Calculated properties

dissociation of adsorbed CH3CH2I into CH2CH2I* and H* on Ru(0001) bearing 1.3 1,5-cyclooctadiene per nm², 1.59 nm² cell, cod: 1,5-cyclooctadiene by harmonic transition-state theory on RPBE//rev-vdW-DF2 (remark: any barrier to entering the layer is left out; the saddle is mainly another motion than the bond's breaking; may be too fast, as any rise to the separated fragments isn't counted; a reactant or product has no intact minimum; further bonds break past the saddle) → log10(reaction probability per collision from the gas) at 300 °C, site blocking by the layer ignored -2.5
reaction MoO2(acac)2* → MoO2(acac)* + acac* on Mo(110) precovered with 1.1 acac per nm², 1.75 nm² cell, acac: acetylacetonate by harmonic transition-state theory on optB88-vdW//rev-vdW-DF2 (remark: the same calculation in rev-vdW-DF2 missed its lab check on clean surfaces' barriers; the barrier may be far too high, as the path may not begin at the reactant's lowest pose; the search may have missed a lower arrangement of the layer; may be too fast, as any rise to the separated fragments isn't counted) → log10(reaction probability per collision from the gas) at 300 °C, site blocking by the layer ignored 0.0
SiCl2(a) → SiCl(a) + Cl(a) on Si-terminated Mo3Si(110) predosed to a coverage of 8.9 C atoms/nm², slab cell with a surface area of 1.35 nm² by harmonic transition-state theory on optB88-vdW//rev-vdW-DF2 (remark: the same calculation in rev-vdW-DF2 missed its lab check on clean surfaces' barriers; the saddle has no imaginary mode on a rigid slab; the surface itself rearranges; may include a further rebuilding of the surface; any barrier to entering the layer is left out) → log10(reaction probability per collision from the gas) at 300 °C, site blocking by the layer ignored 0.0
RhCl3(a) → RhCl2(a) + Cl(a) on the Rh(111) surface with a preadsorbed silicon density of 9.9 atoms/nm², 1.01 nm² cell by harmonic transition-state theory on rev-vdW-DF2 (remark: this method missed its lab check on clean surfaces' barriers; may be too fast, as any rise to the separated fragments isn't counted) → base-10 logarithm of the reactive sticking coefficient at 300 °C 0.0
reaction Ir(CH2CHCHCH2)(Cp)* → Ir(cyclo[CCHCHCHCH])(CH2CHCHCH2)* + H* on Ir(211) precovered with 7.7 O per nm², slab cell with a surface area of 1.82 nm² by harmonic transition-state theory on RPBE//rev-vdW-DF2 (remark: may be too fast, as any rise to the separated fragments isn't counted) → log10(reaction probability per collision from the gas) at 300 °C, site blocking by the layer ignored -23.2
reaction Cu(hfac)(cod)* → Cu(CF3C(O)CC(CF3)O)(cod)* + H* on Al-terminated θ-CuAl2(001) precovered with 13.7 H per nm², 1.83 nm² cell, cod: 1,5-cyclooctadiene, hfac: hexafluoroacetylacetonate by harmonic transition-state theory on RPBE//rev-vdW-DF2 (remark: the surface itself rearranges; the layer rearranges into a higher form than its reference, and a lower one may exist; may include a further rebuilding of the surface; may be too fast, as any rise to the separated fragments isn't counted) → log10(reaction probability per collision from the gas) at 300 °C, site blocking by the layer ignored -34.3
the reaction Ni(EtCp)2* → Ni(cyclo[C(CHCH3)CHCHCHCH])(EtCp)* + H* on Ni/Si-terminated NiSi(111) precovered with 7.8 Ni per nm², 1.54 nm² cell by harmonic transition-state theory on rev-vdW-DF2 (remark: this method missed its lab check on clean surfaces' barriers; may be too fast, as any rise to the separated fragments isn't counted) → base-10 logarithm of the reactive sticking coefficient at 300 °C 0.0
TiCl4(a) → TiCl3(a) + Cl(a) on Al-terminated Al3Ti(110) predosed to a coverage of 17.9 Ti atoms/nm², slab cell with a surface area of 1.4 nm² by harmonic transition-state theory on RPBE//rev-vdW-DF2 (remark: the surface itself rearranges; may be too fast, as any rise to the separated fragments isn't counted) → base-10 logarithm of the reactive sticking coefficient at 300 °C 0.0
Si2H6* splitting into 2 SiH3* on Si-terminated NbSi2(10-12) precovered with 5.2 I per nm², slab cell with a surface area of 1.53 nm² by harmonic transition-state theory on optB88-vdW//rev-vdW-DF2 (remark: the same calculation in rev-vdW-DF2 missed its lab check on clean surfaces' barriers; the layer rearranges into a higher form than its reference, and a lower one may exist; any barrier to entering the layer is left out; no saddle, and the path may rise further) → log10(reaction probability per collision from the gas) at 300 °C, site blocking by the layer ignored -14.9